compound & space group & system & method & remark & result \\
\hline
aqueous conversion of [Co(C6H15NO3)(H2O)2]²⁺ (distorted octahedral, quartet, ligand bound by 3 alcohol OH and 1 amine N, protonated at coordinated alcohol O ×3) to [Co(C6H15NO3)(H2O)5]²⁺ (octahedral, quartet, ligand bound by 1 alcohol O, protonated at alcohol O ×2 and amine N) & - & balanced by liquid water; ligand, in any protonation state: triethanolamine & PBE0-D3(BJ)/SMD//B3LYP-D4 with no outer waters & not checked against measurements & standard ΔG at 25 °C 38.4 kJ/mol \\
a parallel bilayer of MgI2 in AbC BcA stacking & - & sites lettered from the bottom, anions in capitals & HSE06-D3(BJ) on r2SCAN+rVV10 geometries & not checked against measurements; sensitive to the layer spacing, which this method didn't relax & relative stacking energy (AbC AbC taken as zero) 3.71 meV per unit cell \\
Si nitride Si-N bond cleavage by HF$_2$⁻ (Si(OH)$_3$-NH$_2$ cluster, aqueous phase) & - & 1 further explicit water, etchant at 1 mol/L, associative path & r2SCAN-D4/SMD//B3LYP-D4 & this method missed its lab check; with so few waters the barrier may be far off; ωB97M-V's Si-N barriers are far below those from measured etch rates & ΔG‡(25 °C, largest rise from reactants or any earlier minimum) 44.5 kJ/mol; log10 of the Eyring rate constant per bond (s⁻¹) at 25 °C and 1 M etchant 5.0 \\
the reaction HI* → H* + I* on Mo(110) precovered with 1.7 C6H6 per nm² & - & 1.75 nm² cell & r2SCAN+rVV10//rev-vdW-DF2 & the same calculation in rev-vdW-DF2 missed its lab check on clean surfaces' barriers; the clean surface was searched harder than the layer; the clean surface's cell may differ in width; the clean surface's value is doubtful & change in apparent activation energy relative to the clean surface, both measured from the gas phase 0.04 eV \\
amorphous InGaZnO_x (In/Ga/Zn molar ratio 3/2/1) & - & Ga atom (with a share of the trapped electrons; neighbours O at 1.83, 1.88 and 1.95 Å; nearest metal In at 2.63 Å; 2.48 Å from the defect) at an O vacancy (charge 0; the missing O was bonded to 1 In, 1 Ga and 1 Zn; nearest metals Zn at 2.1 Å, In at 2.3 Å, Ga at 2.5 Å, Ga at 2.6 Å and Zn at 3.2 Å) & r²SCAN & such values missed their lab check; a learned potential made the glass; the sign means little, as η is near 1 & gallium-71 quadrupolar coupling C_Q 13.9 MHz; EFG asymmetry parameter η 0.84 \\
(2×1)-reconstructed Ge(100) surface with each dimer atom capped by a single Cl & - & etch step (*Ge)2GeCl2 + H2O(g) → (*Ge)GeCl2(OH) + *GeH (H2O breaking the Ge-Ge back bond; once the site has reacted with 1 Cl2), 1.28 nm² cell & RPBE//r2SCAN+rVV10 & not checked against measurements; includes the strain of a crowded layer & energy of adsorption before reaction (negative = favourable) 0.25 eV; ΔE (separated reactants → product) 0.06 eV \\
reaction Co(CH$_2$CHCH$_2$)* + H* → Co* + CH$_3$CHCH$_2$* on Co/Si-terminated CoSi$_2$(110) & - & - & harmonic transition-state theory on rev-vdW-DF2 & this method missed its lab check on barriers; the saddle is only one stage's, and another may be higher; DFT didn't follow the whole path & log10 k$_{fwd}$ (s⁻¹ per site, unit coverages) at 200 °C 7.2; log10 k$_{fwd}$ (s⁻¹ per site, unit coverages) at 300 °C 8.3; log10 k$_{fwd}$ (s⁻¹ per site, unit coverages) at 400 °C 9.0; log₁₀(k_−1/s⁻¹), reverse step, per site with θ = 1 for each reacting adsorbate, T = 300 °C 1.8 \\
amorphous InGaZnO_x (In/Ga/Zn molar ratio 1/1/4) & - & O atom (bonded to 1 In, 1 Ga and 1 Zn; 3.61 Å from the defect) at an O vacancy holding one H (charge -1; as H on metal; the missing O was bonded to 1 In and 2 Zn; nearest metals Zn at 1.6 Å, Zn at 1.8 Å, In at 1.8 Å, Zn at 2.8 Å and In at 2.9 Å) & HSE06 on r2SCAN geometries & such values missed their lab check; a learned potential made the glass; metals trap two of the electrons, and in HSE06 such forms are almost never as stable as charge +1 & nuclear quadrupole coupling constant C_Q of ¹⁷O 4.95 MHz \\
amorphous Ga-Zn oxide (Ga:Zn = 1:1) & - & O atom (bonded to 2 Ga and 2 Zn; 3.73 Å from the defect) at interstitial H (charge -1; as H on metal; nearest metals Zn at 1.7 Å, Ga at 1.8 Å, Zn at 2.6 Å, Ga at 2.7 Å and Zn at 2.7 Å) & LAK on r2SCAN geometries & such values missed their lab check; a learned potential made the glass; usually not the lowest form at this charge & nuclear quadrupole coupling constant C_Q of ¹⁷O 2.29 MHz \\
Al6Re & Cmcm & interstitial C next to a vacancy of Al, vacancy on the 8g Al site & r²SCAN & - & relaxation volume in a 224-site supercell 3.9 Å³; shortest defect–Re distance 1.97 Å; distance from the C defect atom to the center of the vacant site 2.03 Å \\
zinc blende SiGe & F$\bar{4}$3m, #216 & silicon-site cobalt ($\mathrm{Co_{Si}}$), an ordered alloy, charge -2, spin 3/2, about Td symmetry, nucleus: Ge with 1 Co at 2.36 Å and 3 Si at 2.39 Å, 2.36 Å from the atom with the most spin, mean of 4 alike & r2SCAN on HSE06 geometries & - & site spin magnetisation (Voronoi-cell integration) 0.061 electrons \\
solid Ce2(dme)3(hfac)6 & - & molecular crystal, space group P21/c, 2 formula units per primitive cell, an ordered model of a disordered crystal & PBE0-D4//rev-vdW-DF2 & the same calculation in rev-vdW-DF2 missed its lab check on differences between like compounds & ΔE$_{sub}$ (static, no vibrations) 198.3 kJ/mol; Δ$_{sub}$H at 298 K (approximated by static Δ$_{sub}$E − 2RT) 193.3 kJ/mol; ΔE$_{disp}$ (D4 part of the static sublimation energy) 215.6 kJ/mol \\
baddeleyite-type hafnium(IV) oxide & - & oxygen-site carbon neighboring hafnium-site lanthanum ($\mathrm{C_{O}}$–$\mathrm{La_{Hf}}$), charge +2, spin 1/2, on the O site with 3 Hf at a mean 2.08 Å, about C1 symmetry, nucleus: O with 4 Hf at 2.10 to 2.23 Å, 2.65 Å from the atom with the most spin & PBEsol on HSE06 geometries & - & ¹⁷O A$_{iso}$ -9.21 MHz; anisotropic ¹⁷O hyperfine coupling constant b (A∥ = a + 2b) -3.02 MHz; e²qQ/h for ¹⁷O -0.98 MHz; site spin magnetisation (Voronoi-cell integration) 0.023 electrons \\
beta-trisilicon tetranitride & - & silicon-site palladium ($\mathrm{Pd_{Si}}$), charge -2, spin 1, about Cs symmetry, nucleus: Pd with 4 N at 2.03 to 2.06 Å, part of the defect and with the most spin & r2SCAN on HSE06 geometries & - & site spin magnetisation (Voronoi-cell integration) 1.193 electrons \\
baddeleyite (zirconium(IV) oxide) & - & zirconium-site magnesium neighboring zirconium-site magnesium ($\mathrm{Mg_{Zr}}$–$\mathrm{Mg_{Zr}}$), charge -2 & r²SCAN & such values missed their lab check, which had only other elements & initial-state Zr 3d core-level binding energy shift relative to the pristine crystal for an atom 4.0 Å from the defect center -0.44 eV; initial-state Zr 3d core-level binding energy shift relative to the pristine crystal for an atom 4.4 Å from the defect center -0.38 eV \\
elementary step CH$_3$OH* → CH$_2$OH* + H* on Ru(10$\bar{1}$5) precovered with 1.8 cyclopentadienyl groups per nm² & - & 1.69 nm² cell & rev-vdW-DF2 & the barrier may be too high, as the path starts above the reactants' lowest state & TS C···H distance (bond cleavage) 1.44 Å; magnitude of the TS imaginary frequency with the slab atoms held fixed 856 1/cm; total net Bader charge of the adsorbed species in the TS geometry -0.17 e; ΔZPE‡ (forward) -0.16 eV \\